the gas-phase reaction ZrCp2Cl2 + H2O → ZrCp2Cl(OH) + HCl | CCSD(T)//PBE0-D3(BJ) (remark: not checked against measurements) | enthalpy change of the reaction at 298 K 51.0 kJ mol⁻¹
gas-phase reaction Ge(OEt)4 → GeH(OEt)3 + MeCHO | r2SCAN-D4//PBE0-D3(BJ) (remark: not checked against measurements) | enthalpy change of the reaction at 298 K 110.1 kJ mol⁻¹
gas-phase protolysis RuCp2 + HCl → RuCpCl + CpH | r2SCAN-D4//ωB97X-D3(BJ) (remark: the same calculation in ωB97M-V missed its lab check on transition metals' reaction enthalpies) | ΔH of reaction at 298 K 186.0 kJ mol⁻¹
the gas-phase silylation Al(CH3)2Cl + Si2H6 → Al(SiH3)(CH3)Cl + SiH3CH3 | PBE0-D3(BJ)//ωB97X-D3(BJ) (remark: not checked against measurements) | ΔH of reaction at 298 K 3.3 kJ mol⁻¹
the gas-phase reaction SiMe3(NHSiMe3) + HF → SiMe3F + SiMe3(NH2) | PBE0-D3(BJ) (remark: not checked against measurements) | enthalpy change of the reaction at 298 K -73.8 kJ mol⁻¹ | ΔS_rxn at 298 K and 1 bar 34 J/(mol K)
the gas-phase reaction HfBr4 → HfBr3 + Br | ωB97M(2)//PBE0-D3(BJ) (remark: not checked against measurements) | molar reaction enthalpy at 298 K 437.1 kJ mol⁻¹
gas-phase reaction BiH2(nPr) → BiH3 + propene | CCSD(T)//PBE0-D3(BJ) (remark: not checked against measurements) | enthalpy change of the reaction at 298 K 90.0 kJ mol⁻¹
gas-phase reaction BH2Br → BHBr + H | PBE0-D3(BJ) (remark: not checked against measurements) | molar reaction enthalpy at 298 K 418.6 kJ mol⁻¹ | ΔS_rxn (298 K, 1 bar) 120 J/(mol K)
gas-phase reaction InH2(NEt2) → InH2(NHEt) + C2H4 | r2SCAN-D4//PBE0-D3(BJ) (remark: not checked against measurements) | enthalpy change of the reaction at 298 K 78.4 kJ mol⁻¹
protonolysis reaction TiF4 + CH3CH(CH3)OH → Ti(CH3CH(CH3)O)F3 + HF in the gas phase | PBE0-D3(BJ)//ωB97X-D3(BJ) (remark: the same calculation in ωB97M-V missed its lab check on transition metals' reaction enthalpies) | ΔH of reaction at 298 K 13.5 kJ mol⁻¹
the gas-phase reaction AlH2(CH3) → AlH(CH2) + H2 | r2SCAN+rVV10//PBE0-D3(BJ) (remark: not checked against measurements) | molar reaction enthalpy at 298 K 272.2 kJ mol⁻¹
the gas-phase ligand exchange SiH2Cl2 + AlI3 → SiH2ClI + AlClI2 | PBE0-D3(BJ)//ωB97X-D3(BJ) (remark: not checked against measurements) | ΔH of reaction at 298 K 7.1 kJ mol⁻¹
gas-phase reaction Si(CH3)3(NHSi(CH3)3) + SiH(OSiH3)3 → Si(CH3)3(Si(OSiH3)3) + Si(CH3)3(NH2), second reactant: a molecular model of a hydride; surface modeled: silica | ωB97M-V//ωB97X-D3(BJ) (remark: not checked against measurements) | ΔH of reaction at 298 K 89.0 kJ mol⁻¹ | reaction free energy ΔG at 100 °C and 1 bar 82.4 kJ mol⁻¹ | reaction free energy ΔG at 200 °C and 1 bar 80.7 kJ mol⁻¹ | reaction free energy ΔG at 300 °C and 1 bar 78.9 kJ mol⁻¹ | reaction free energy ΔG at 400 °C and 1 bar 77.2 kJ mol⁻¹
the gas-phase reaction Ge(OiPr)4 + HF → GeF(OiPr)3 + iPrOH | ωB97M(2)//PBE0-D3(BJ) (remark: not checked against measurements) | enthalpy change of the reaction at 298 K -16.6 kJ mol⁻¹
gas-phase reaction HF + cyclo[NHSiH2NHSiH2] → NH2SiH2NHSiH2F, second reactant: a molecular model of a silazane ring of two Si; surface modeled: silicon nitride | CCSD(T)//ωB97X-D3(BJ) (remark: not checked against measurements; a structure keeps a stray imaginary mode) | ΔH of reaction at 298 K -177.8 kJ mol⁻¹
the gas-phase reaction LaI3 + NH3 → LaI2(NH2) + HI | ωB97M(2)//PBE0-D3(BJ) (remark: not checked against measurements) | enthalpy change of the reaction at 298 K 110.9 kJ mol⁻¹